HfSn5N8 (hafnium tin nitride) (I-4) was studied in PBEsol, where its directional harmonic mean hole mass ⟨1/m_h*⟩⁻¹ equals 0.362 m0.

Within RPBE+D3, copper indium oxide (CuInO2) (P3m1) (at p = 4 GPa) is found to have a computed E_gap of 0.00 eV.

Te3O5Se4 (Amm2) (lattice fixed to that of W3O5Se4) was studied in rev-vdW-DF2, where its average nearest-neighbor distance ⟨d_NN⟩ equals 2.078 Å and its d_avg (Te site to first-shell neighbours) equals 1.973 Å.

Within rev-vdW-DF2, Sn3GeO4 (Cm) is found to have an a of 5.025 Å, a unit cell dimension b of 4.622 Å, a unit-cell edge length c of 11.84 Å, a ρ of 5.955 g/cm³, an average nearest-neighbor distance ⟨d_NN⟩ of 2.082 Å and a conventional unit cell angle β of 91.31 degrees.